Computed values

| Crystal | Case | Method | Remark | Result |
|---|---|---|---|---|
| amorphous In-Ga-Zn oxide (In:Ga:Zn = 1:4:1) | O atom (bonded to 2 Ga and 1 Zn; 3.43 Å from the defect) at an O vacancy (charge +2; the missing O was bonded to 2 Ga and 2 Zn; nearest metals Ga at 2.0 Å, Zn at 2.4 Å, Ga at 2.8 Å, Zn at 2.9 Å and Zn at 3.3 Å) | HSE06 on r2SCAN geometries | such values missed their lab check; a learned potential made the glass | ¹⁷O quadrupolar coupling constant C_Q 3.40 MHz |
| adsorbate-free Cu(111) | C atom (bonded to 3 H and O; one of 3 alike) of intact adsorbed SiMe(OMe)3, adsorbate coverage of 1.14 per nm² | PBEsol ΔSCF on r2SCAN+rVV10 geometries | its lab check passed, but had no case like this | E_B(C 1s) (E_F = 0, calibrated to one experimental line) 286.53 eV |
| amorphous As2Se3 | reaction As-Se + H2 → As-H + H-Se of one molecule with one As-Se bond, lowest found in a search over such bonds | r2SCAN on r2SCAN+rVV10 geometries | barely checked against measurements; a learned potential made the glass; probably about 0.2 eV too low, to judge by coupled cluster on molecules | relative TS energy ΔE_TS (w.r.t. the gas-phase reactant and guest-free glass) 1.20 eV |
| single Zn adatom on clean NiAl(110) | - | transition-state theory on rev-vdW-DF2 with r2SCAN+rVV10's prefactor | the same calculation in r2SCAN+rVV10 missed its lab check on barriers | single-path hopping rate in the second most favourable direction at 25 °C 110000 s⁻¹; single-path hopping rate in the second most favourable direction at 100 °C 3.3e+06 s⁻¹; single-path hopping rate in the second most favourable direction at 250 °C 1.7e+08 s⁻¹; single-path hopping rate in the second most favourable direction at 400 °C 1.5e+09 s⁻¹ |
| (0001)-oriented β-Si3N4 capped with Cl and NH at respective areal densities of 6.0 and 6.0 per nm² | etch step (*N)2(*NH)SiCl + HF(g) + H2O(g) → (*N)2SiClF + *NH2 + H2O(g) (HF breaking the Si-N back bond (to *NH), with H2O as the proton's relay), in-plane cell area of 1.50 nm² | transition-state theory on HSE06-D3(BJ)//r2SCAN+rVV10 with a ωB97M-V cluster correction | r2SCAN+rVV10 missed its lab check on barriers; a lower path may exist; the path runs on past a lower adduct | log₁₀ of the surface reaction rate constant k (s⁻¹) from the adsorbed state at 25 °C -30.0; log₁₀ of the surface reaction rate constant k (s⁻¹) from the adsorbed state at 250 °C -13.3; log₁₀ of the surface reaction rate constant k (s⁻¹) from the adsorbed state at 600 °C -4.6 |
| amorphous In-Ga oxide (In:Ga = 1:1) | 12 non-hydroxyl O atoms (those within 4 Å of the defect) at interstitial H (charge -1; as a hydroxyl; nearest metals Ga at 2.6 Å, In at 2.6 Å, In at 2.6 Å, Ga at 3.1 Å and In at 3.2 Å) | r2SCAN | not checked against measurements; a learned potential made the glass; it may ionize in a larger cell; metals trap two of the electrons, and in HSE06 such forms are almost never as stable as charge +1; includes a lasting rearrangement of the glass; without the cell's charged background, about 0.2 eV higher per unit of positive charge | mean initial-state O 1s core-level shift (CLS) in binding energy vs. the same atoms without the defect -0.10 eV |
| amorphous In-Zn oxide (In:Zn = 1:2) | O atom (bonded to 1 In and 3 Zn; 2.75 Å from the defect) at an O vacancy holding one H (charge -1; as H on metal; the missing O was bonded to 1 In and 3 Zn; nearest metals Zn at 1.9 Å, Zn at 2.1 Å, In at 2.3 Å, Zn at 2.4 Å and Zn at 2.8 Å) | LAK on r2SCAN geometries | such values missed their lab check; a learned potential made the glass; it may ionize in a larger cell; metals trap two of the electrons, and in HSE06 such forms are almost never as stable as charge +1 | ¹⁷O quadrupolar coupling constant C_Q 1.68 MHz |
| aqueous conversion of [WO(C2O4)(OH)(H2O)2] (distorted octahedral, doublet, ligand bound by 2 carboxyl O) to [WO(C2O4)(OH)(H2O)] (trigonal bipyramidal, doublet, ligand bound by 2 carboxyl O) | balanced by liquid water; ligand, in any protonation state: oxalate | r2SCAN-D4/SMD//B3LYP-D4 with no outer waters | not checked against measurements | standard Gibbs energy change (ΔG°, 25 °C) 15.9 kJ mol⁻¹ |